DFT results

four-coordinate vacancy next to Sn in HfO2 (Δμ(O) = −3 eV) was studied in VASP (PBEsol, Makov-Payne), where its depth of the first electron equals 2.02 eV, its relaxation energy of the first electron equals 1.39 eV and its optical depth of the first electron equals 3.41 eV.